Computed values

1. LiHgBiF6 [P3]: GW (G0W0 from HSE06) calculated energy band gap 6.06 eV
2. K3Li3P2 [R-3m]: r2SCAN+D4 min. optical phonon freq. at Γ (imag. as negative) 68.18 cm-1, mean electronic dielectric constant ε∞ 5.018, long-wavelength index of refraction (isotropic average) 2.240
3. HgCdSeTe [No. 156]: Stillinger-Weber (force field) V/N 30.8 Å3/atom
4. magnesium selenide [No. 136]: PBEsol+D4 (remark: doubtful: the cell's symmetry or starting geometry may have kept it from a lower structure) ε(0) 7.0
5. HfSnO3 [No. 160]: MACE-MPA-0 (machine-learned potential) (remark: without LO-TO splitting) highest Γ-point phonon frequency 540 cm-1
6. NbMoPd [P4/nmm]: optB88-vdW DOS within ~0.2 eV of EF 0.747 states/eV per atom
7. Pb2Sn2CdTe5 [P3m1]: GGA-PBEsol min. optical phonon freq. at Γ (imag. as negative) 20.89 cm-1
8. Sn3Pb5 [No. 160]: HSE (remark: without LO-TO splitting) highest Γ-point phonon frequency 149 cm-1